amorphous silicon oxycarbide with 9% C and no H (modelled as Si42C10O64), one H2O molecule, at one cell's lowest site, centred 2.67 Å from the nearest atom of the undisturbed glass, closest contact H to O 1.94 Å, at rest
functional: r²SCAN+rVV10
remark: the glass is a bond-switching model; for the intact gas, which may also react with the glass
q<sub>Bader</sub>(molecule): 0.00 e
internuclear distance of the longest bond in the molecule: 0.972 angstrom
maximum host-atom displacement: 0.17 angstrom
glass deformation energy E<sub>def</sub>: 0.11 eV

single gas-phase pair of neutral K and La atoms, energies in the center-of-mass system, collision at zero impact parameter, lowest state found
functional: scalar-relativistic r²SCAN
remark: not checked against measurements; r2SCAN's free La atom has a configuration that isn't the lowest in CCSD(T)
internuclear separation at closest approach for E = 1 eV: 2.454 angstrom
internuclear separation at closest approach for E = 3 eV: 2.183 angstrom
internuclear separation at closest approach for E = 10 eV: 1.841 angstrom
internuclear separation at closest approach for E = 30 eV: 1.502 angstrom
internuclear separation at closest approach for E = 100 eV: 1.153 angstrom

Si–O bond cleavage in Si(OSiH<sub>3</sub>)<sub>2</sub>Cl-OSiH<sub>3</sub> (a cluster model of SiO<sub>2</sub>) by OH⁻ in aqueous solution, 3 additional explicit H₂O, etchant at 1 mol L⁻¹, associative reaction path
functional: r²SCAN-D4/SMD//B3LYP-D4
remark: this method missed its lab check
ΔG(separated reactants → reactant complex) at 25 °C: 39.6 kJ/mol
first transition-state free energy with respect to infinitely separated reactants (silicon–oxygen bond formation and hydrogen transfer, 25 °C): 58.3 kJ/mol
free energy of the adduct intermediate relative to the isolated reactants at 25 °C: -8.1 kJ/mol
Gibbs free energy ΔG at 25 °C of the second transition state, in which the Si–O bond breaks and H is transferred, referenced to infinitely separated reactants: 29.9 kJ/mol
Gibbs energy ΔG of the post-reactive complex relative to the reactants at infinite separation (25 °C): -23.2 kJ/mol

an isolated pair of neutral Be and Mg atoms, lowest electronic state found, relative to the separate atoms
functional: scalar-relativistic LDA
remark: not checked against measurements
interaction energy ΔE<sub>int</sub> at 0.25 Å: 780.3 eV
interaction energy ΔE<sub>int</sub> at 0.3 Å: 556.4 eV
interaction energy ΔE<sub>int</sub> at 0.35 Å: 410.9 eV
interaction energy ΔE<sub>int</sub> at 0.4 Å: 305.3 eV
interaction energy ΔE<sub>int</sub> at 0.45 Å: 228.1 eV
interaction energy ΔE<sub>int</sub> at 0.5 Å: 171.8 eV

OH-terminated amorphous HfO<sub>2</sub> (6.7 OH nm⁻²), reaction C4H12NSi* + H2O → C4H13NOSi + H* at a full inhibitor layer of bis(dimethylamino)dimethylsilane (bound by SiMe2(NMe2)2 + H* → SiC4H12N* + C2H7N; 1.7 per nm²), 10 Pa gas pressure, 1.19 nm² cell
functional: transition-state theory on r²SCAN+rVV10
remark: this method missed its lab check on layers' densities and losses; one patch of a glass that a learned potential made; the saddle covers only part of the step; with estimated vibrations
log10 of the prefactor of the reaction from the adsorbed state in s⁻¹ at 250 °C: 11.9
common logarithm of the forward reaction rate coefficient (per second, from the adsorbed state) at 250 °C: -1.8

AlTa<sub>2</sub>C (P6<sub>3</sub>/mmc), Ru diffusion by exchange with a vacancy, substitutional on the Al site, paired with V_Al
functional: r2SCAN
remark: this method missed its lab check; diffusion in real samples may be far faster
activation energy for diffusion including the vacancy formation energy relative to bulk aluminum: 3.97 eV

unsupported (100) thin film of brookite-phase TiO<sub>2</sub> with 6 cation layers, indexing cell 9.2 Å × 5.4 Å × 5.1 Å, HF uptake of 1 per 28 Å² per side
functional: HSE06 on r²SCAN+rVV10 geometries
remark: this method missed its lab check; sensitive to the arrangement of H; the k-mesh can miss a band edge
ionization energy (IE) from the bulk VBM to the mean vacuum level of the two faces: 8.99 eV

3C-silicon carbide (F-43m), substitutional N impurity at the C site (N<sub>C</sub>), charge state +1
functional: r2SCAN
off-centre shift of nitrogen relative to the lattice site: 0.00 angstrom

InGaZnO<sub>4</sub> (amorphous, quench rate = 3 K/ps), In atom (bonded to 4 O; 3.80 Å from the defect) at an O vacancy (charge +2; the missing O was bonded to 2 In, 1 Ga and 1 Zn; nearest metals Zn at 2.0 Å, In at 2.4 Å, Ga at 2.6 Å, In at 2.8 Å and Zn at 3.2 Å)
functional: r2SCAN
remark: such values missed their lab check, which had only other elements; a learned potential made the glass
¹¹⁵In quadrupolar coupling constant C_Q: -213 MHz
quadrupole asymmetry parameter η: 0.85

As_2O≡Ga• centre near the interface of Al<sub>2</sub>O<sub>3</sub> on Ga-terminated GaAs(001), 0.8 Å into the GaAs from interface 1, the upper cation-terminated (001) face of GaAs against Al2O3, total charge 0, reaction: Ga-H → bare Ga + H in a nearby bond
functional: RPBE + transition-state theory with a kT/h prefactor
remark: one path at one site in one model; the bonds that change differ from those named; a higher saddle may be missing; not checked against measurements
log₁₀ of the forward reaction rate (s⁻¹) including zero-point energy at 125 °C: -11.7
log₁₀ of the forward reaction rate (s⁻¹) including zero-point energy at 400 °C: -1.4
log10(k<sub>rev</sub>/s⁻¹) with zero-point energy correction at 125 °C: 5.3
log10(k<sub>rev</sub>/s⁻¹) with zero-point energy correction at 400 °C: 8.6

Si-N cleavage reaction in the SiN_x wet etch by aqueous H<sub>3</sub>PO<sub>4</sub> (model cluster Si(NHSiH<sub>3</sub>)(NH<sub>2</sub>)<sub>2</sub>-NHSiH<sub>3</sub>), 3 additional explicit H₂O, etchant at 1 mol L⁻¹, associative reaction path
functional: r²SCAN-D4/SMD//B3LYP-D4
remark: this method missed its lab check; the change with temperature is unreliable; probably overstates the barrier, as another protonated group would leave first; ωB97M-V's Si-N barriers are far below those from measured etch rates
log10 of the reaction rate per bond in 1/s from the Eyring equation at 80 °C with 1 M etchant: 6.3
log10 of the reaction rate per bond in 1/s from the Eyring equation at 160 °C with 1 M etchant: 7.3

hexagonal wurtzite Al<sub>0.75</sub>Sc<sub>0.25</sub>N(0001) slab between the Ta-terminated (111) surfaces of two TaC electrodes shorted together, 8 cation layers thick, ordered alloy with zigzag minority-cation chains, rocksalt TaC strained to match the film, abrupt interfaces, single domain, layers numbered from the interface the polarization points away from
functional: r²SCAN+rVV10
remark: not checked against measurements
layer-averaged cation Bader charge (cation layer 1): 2.24 e
layer-averaged cation Bader charge (cation layer 2): 2.26 e
layer-averaged cation Bader charge (cation layer 3): 2.26 e
layer-averaged cation Bader charge (cation layer 4): 2.26 e
layer-averaged cation Bader charge (cation layer 5): 2.26 e
layer-averaged cation Bader charge (cation layer 6): 2.26 e

Zr<sub>2</sub>Al<sub>2</sub>O<sub>7</sub> (amorphous), reaction Zr-O + H2O → Zr-OH + H-O of one molecule with one Zr-O bond, single reaction site picked for a low TS: breaking bond 2.18 Å, first shell of attacked Zr 6 O, first shell of leaving O 3 Zr, angles to the bond at leaving atom 104° and 133°
functional: PBE0-D3(BJ) on r²SCAN+rVV10 geometries
remark: a learned potential made the glass; the attacked bond doesn't fully break
calculated Γ-point band gap of the product supercell: 5.88 eV

hydroxylated α-Al<sub>2</sub>O<sub>3</sub>(0001) surface with 15.3 bridging OH groups per nm², band of the bend of OH bonded to two Al (the 3rd highest in wavenumber of 3 such; one mode per cell) at the reacting site after the step O-H* + SiMe3(NMe2) → O-SiMe3* + HNMe2, 1.4 nm² per periodic cell
functional: rev-vdW-DF2
remark: not checked against measurements; the product may have lower forms; less sure, as it couples to atoms that were held
infrared intensity per cell for polarization perpendicular to the surface: 17 km/mol

8-formula-unit BaTiO<sub>3</sub> perovskite supercell with 3 Hf substituted for Ti, single SQS, zero stress, space group Cm, pseudocubic a ≤ b ≤ c
functional: PBEsol on r²SCAN+rVV10 geometries
remark: this method missed its lab check
high-frequency dielectric constant along a: 5.44
relative permittivity at optical frequencies for E ∥ b: 5.30
optical permittivity ε<sub>∞</sub> along c: 5.30

surface step MoO<sub>2</sub>(CH<sub>3</sub>)Br* + H* → MoO<sub>2</sub>Br* + CH<sub>4</sub>* on the (110) face of molybdenum
functional: r²SCAN+rVV10//rev-vdW-DF2
remark: the same calculation in rev-vdW-DF2 missed its lab check; only an estimate, as no saddle converged
E<sub>TS</sub> − E<sub>IS</sub>, with the reactants adsorbed separately as the initial state: 1.83 eV

gas-phase reaction Si(OMe)3(OEt) → Si(OMe)3 + OEt
functional: ωB97M-V//PBE0-D3(BJ)
remark: not checked against measurements
BDE_298: 521.6 kJ/mol
free energy change ΔG for the reaction at 298 K, 1 bar: 462 kJ/mol
free energy change ΔG for the reaction at 500 K, 1 bar: 421 kJ/mol
free energy change ΔG for the reaction at 700 K, 1 bar: 379 kJ/mol

SiH<sub>3</sub>SiHSiH<sub>3</sub>* on Ni–Si-terminated NiSi(111) with 1.9 preadsorbed Cp groups per nm², slab cell with a surface area of 1.54 nm²
functional: optB88-vdW//rev-vdW-DF2
remark: the same calculation in rev-vdW-DF2 missed its lab check on clean surfaces; the clean surface's cell may differ in width
weakening of adsorption relative to the clean surface (positive if weaker): -0.15 eV

amorphous In-Ga-Zn-O (In:Ga:Zn = 1:1:2), O atom (bonded to 1 In, 1 Ga and 2 Zn; 3.91 Å from the defect) at an O vacancy holding two H (charge +2; as one H on metal and a hydroxyl; the missing O was bonded to 1 In and 3 Zn; nearest metals Zn at 2.0 Å, Zn at 2.0 Å, In at 2.1 Å, Zn at 2.4 Å and Zn at 3.6 Å)
functional: r2SCAN
remark: such values missed their lab check; a learned potential made the glass
¹⁷O quadrupolar coupling constant C_Q: 4.19 MHz
quadrupole asymmetry parameter η: 0.58

bare TiN(100) surface, F atom (in C2F3O2; bonded to C; one of 3 alike) of reacted CF3COOH (split into C2F3O2 (on Ti) and H (on N)), surface coverage 0.86 nm⁻²
functional: RPBE ΔSCF on r²SCAN+rVV10 geometries
remark: not checked against measurements; other products may be lower; the hole is probably overscreened in this small cell; a charge-transfer final state, so the main line may lie higher
chemical shift of the fluorine 1s binding energy relative to fluorine bonded to carbon in CF<sub>3</sub>COOH vapour, corrected by adding the work function of the adsorbate-free surface: -2.78 eV

In-Ga-O in the amorphous phase (In:Ga at. ratio 1:1), O atom (neighbours In at 2.12 Å (which has 5 O), In at 2.17 Å (6 O), In at 2.20 Å (6 O), In at 2.30 Å (6 O)), non-defective cell, melt-quench realization 3, spectrum broadened by 1 eV, photon energies calibrated using the experimental ZnO peak
functional: r²SCAN with a full core hole
remark: not checked against measurements; a learned potential made the glass
peak absorption cross section at the oxygen K edge (1st peak out of 3): 1.24 Mb
σ<sub>peak</sub> (O K-edge, 2nd of 3 peaks): 0.87 Mb
σ<sub>peak</sub> (O K-edge XAS, peak 3 of 3): 0.71 Mb

gas-phase reaction Ti(N(CH3)2)2Cl2 → Ti(CH3NCH2)(N(CH3)2)Cl2 + H
functional: r²SCAN+rVV10//PBE0-D3(BJ)
remark: not checked against measurements
enthalpy of reaction at 298 K: 337.4 kJ/mol

the gas-phase ligand exchange TaF5 + SiCl4 → TaClF4 + SiCl3F
functional: PBE0-D3(BJ)//ωB97X-D3(BJ)
remark: not checked against measurements
ΔH<sub>rxn</sub> at 298 K: -18.6 kJ/mol

amorphous Ga-Zn oxide (Ga:Zn = 1:2), O atom (bonded to 1 Ga and 3 Zn at 1.84 to 2.09 Å), defect-free, quenched sample 1
functional: r2SCAN
remark: such values missed their lab check; a learned potential made the glass; the sign means little, as η is near 1
¹⁷O quadrupolar coupling constant C_Q: -2.71 MHz
quadrupole asymmetry parameter η: 0.92